{"formula": "Ba3YB9O18", "sg": "P6_3/m, hexagonal", "xc": "DFT-r2SCAN", "remark": "has imaginary modes; without LO-TO splitting", "highest optical phonon frequency at Γ [cm⁻¹]": 1545}
{"formula": "quaternary Heusler MnFeCoSi", "xc": "DFT-r2SCAN", "remark": "without LO-TO splitting", "highest optical phonon frequency at Γ [cm⁻¹]": 335}
{"formula": "Na2Co(HPO3)2", "sg": "P2_12_12_1, orthorhombic", "xc": "r2SCAN+U", "remark": "without LO-TO splitting", "highest optical phonon frequency at Γ [cm⁻¹]": 2510}
{"formula": "BaCaMgF6", "sg": "P-31c, trigonal", "xc": "DFT-r2SCAN", "remark": "has imaginary modes; without LO-TO splitting", "highest optical phonon frequency at Γ [cm⁻¹]": 508}
{"formula": "MgMnInO4", "sg": "P4_122, tetragonal", "xc": "r2SCAN+U", "remark": "without LO-TO splitting", "highest optical phonon frequency at Γ [cm⁻¹]": 635}
{"formula": "BaSr2RhO6", "sg": "P2_1/c, monoclinic", "xc": "DFT-r2SCAN", "remark": "has imaginary modes; without LO-TO splitting", "highest optical phonon frequency at Γ [cm⁻¹]": 660}
{"formula": "Ba2Ru3O9", "sg": "I23, cubic", "xc": "DFT-r2SCAN", "remark": "has imaginary modes; without LO-TO splitting", "highest optical phonon frequency at Γ [cm⁻¹]": 668}
{"formula": "Sr2V2O7", "sg": "P-1, triclinic", "xc": "DFT-r2SCAN", "remark": "without LO-TO splitting", "highest optical phonon frequency at Γ [cm⁻¹]": 951}